Simulation summary

LiB6C (space group Amm2), neutral B vacancy (site 3 of 5), 64-atom cell, from the pure elements / DFT-HSE06 (remark: doubtful: it includes the strain energy of another functional's geometry) / E_f 5.6 eV
ordered Mg₀.₅Hg₀.₅S (space group R-3m, No. 166), neutral magnesium antisite on the mercury site (Mg_Hg), 28-atom cell, from the pure elements / DFT-PBEsol / E_f -0.9 eV